First-principles data

formula & space group & system & theory & remark & core-level P 2p binding-energy shift (relative to the perfect crystal) [eV] \\
\hline
zinc-blende InP & F-43m & In vacancy complexed with H at an interstitial site (V(In)–H(i)), charge -2, atom: P with 3 In at 2.52 to 2.53 Å, 2.2 Å from the defect & PBEsol ΔSCF on r2SCAN geometries & such values missed their lab check, which had only other elements; one k-point can split like atoms by about 0.3 eV & -0.94 \\
zinc-blende GaP & F-43m & N on P's site, charge 0, atom: P with 4 Ga at 2.36 Å, 5.4 Å from the defect & PBEsol ΔSCF on r2SCAN geometries & such values missed their lab check, which had only other elements & -0.04 \\